alpha-Al2O3 in R-3c, Mg on Al's site, charge -1, C3 symmetry; RPBE at r2SCAN's lattice; average distance between the defect Mg atom and 3 neighboring O atoms: 1.940 Å